Calculated properties

With transition-state theory on r2SCAN+rVV10, we obtain for the reaction MoOCl4 → MoOCl3* + Cl* on OH-terminated amorphous HfO2 (6.7 OH nm⁻²) (1.19 nm² surface unit cell, gas-phase pressure of 10 Pa) (remark: this method missed its lab check on sticking probabilities; a lower path may exist; a proton moves first, over the path's highest saddle; includes a rearrangement of the surface; one patch of a glass that a learned potential made; other bonds change too) a Arrhenius activation energy of the reaction from the adsorbed state (250 °C) of 0.41 eV, a log10 of the prefactor of the reaction from the adsorbed state in s⁻¹ (250 °C) of 12.1 and a log10 of the rate constant of the reaction from the adsorbed state in s⁻¹ (250 °C) of 8.2.
With transition-state theory on ωB97M-V//r2SCAN+rVV10, we obtain for the reaction O-H* + GaCl3 → O-GaCl2* + HCl at a full inhibitor layer of (dimethylamino)trimethylsilane (bound by SiMe3(NMe2) + H* → SiC3H9* + C2H7N; 2.8 per nm²), less one molecule per cell, on OH-terminated amorphous SiO2 (4.1 OH nm⁻²) (1.45 nm² surface unit cell, gas-phase pressure of 10 Pa) (remark: not checked against measurements; one patch of a glass that a learned potential made; the slab has a lower form; with estimated vibrations) a Arrhenius activation energy of the reaction from the adsorbed state (250 °C) of 0.91 eV, a log10 of the rate constant of the reaction from the adsorbed state in s⁻¹ (250 °C) of 4.4, a log10 of the reverse rate constant in s⁻¹ (250 °C) of 8.7, a Arrhenius activation energy of desorption of the gaseous product (250 °C) of 0.33 eV, a log10 of the rate constant of desorption of the gaseous product in s⁻¹ (250 °C) of 12.4 and a log10 of the reaction probability per collision (250 °C) of -2.6.
Calculations on the reaction Si2Cl6 → Si(SiCl3)Cl2* + Cl* at a full inhibitor layer of butanethiol (bound by BuSH → C4H9S* + ½ H2; 6.1 per nm²), less one molecule per cell, on pristine W(110) (1.48 nm² surface unit cell, gas-phase pressure of 10 Pa) with transition-state theory on r2SCAN+rVV10 (remark: not checked against measurements; from a constrained structure, not a true saddle; the reference layer relaxed to a lower form; the top may be a constrained point on the way into the layer; with estimated vibrations) yield a Arrhenius activation energy of the reaction from the adsorbed state (400 °C) of 0.97 eV, a log10 of the prefactor of the reaction from the adsorbed state in s⁻¹ (400 °C) of 12.4, a log10 of the rate constant of the reaction from the adsorbed state in s⁻¹ (400 °C) of 5.1 and a log10 of the forward rate per site in s⁻¹, ignoring the reverse reaction (400 °C) of -4.6.
With transition-state theory on optB88-vdW//r2SCAN+rVV10, we obtain for the reaction [C4H9S]* + GaCl3 → Cl* + [C4H9S]GaCl2 at a full inhibitor layer of butanethiol (bound by BuSH → C4H9S* + ½ H2; 5.6 per nm²) on clean (100)-oriented TiN surface (1.78 nm² surface unit cell, gas-phase pressure of 10 Pa) (remark: not checked against measurements; from a constrained structure, not a true saddle; the reference layer relaxed to a lower form; the top may be a constrained point on the way into the layer; with estimated vibrations) a Arrhenius activation energy of the reaction from the adsorbed state (250 °C) of 1.50 eV, a log10 of the rate constant of the reaction from the adsorbed state in s⁻¹ (250 °C) of -2.4 and a log10 of the reaction probability per collision (250 °C) of -15.2.
Calculations on the reaction SiH2(NEt2)2 → C8H21N2Si* + H* (by C-H scission; SiH2(NEt2)2 = bis(diethylamino)silane) at a full inhibitor layer of butanethiol (bound by BuSH → C4H9S* + ½ H2; 6.1 per nm²), less one molecule per cell, on pristine Cu(111) (1.48 nm² surface unit cell, gas-phase pressure of 10 Pa) with transition-state theory on rev-vdW-DF2//r2SCAN+rVV10 (remark: not checked against measurements; an unconfirmed saddle; with estimated vibrations) yield a Arrhenius activation energy of the reaction from the adsorbed state (250 °C) of 2.33 eV, a log10 of the rate constant of the reaction from the adsorbed state in s⁻¹ (250 °C) of -10.2, a log10 of the reverse rate constant in s⁻¹ (250 °C) of 9.0 and a log10 of the reaction probability per collision (250 °C) of -24.7.
Calculations on the reaction Hf(NMe2)4 → C8H23HfN4* + H* (by C-H scission; Hf(NMe2)4 = tetrakis(dimethylamido)hafnium) at a full inhibitor layer of phenol (bound by phenol → C6H5O* + ½ H2; 2.5 per nm²), less one molecule per cell, on pristine Ru(0001) (1.57 nm² surface unit cell, gas-phase pressure of 10 Pa) with transition-state theory on r2SCAN+rVV10 (remark: not checked against measurements; an unconfirmed saddle; with estimated vibrations) yield a Arrhenius activation energy of the reaction from the adsorbed state (250 °C) of 0.39 eV, a log10 of the prefactor of the reaction from the adsorbed state in s⁻¹ (250 °C) of 8.6, a log10 of the rate constant of the reaction from the adsorbed state in s⁻¹ (250 °C) of 4.9, a log10 of the reverse rate constant in s⁻¹ (250 °C) of 4.0 and a log10 of the reaction probability per collision (250 °C) of -4.3.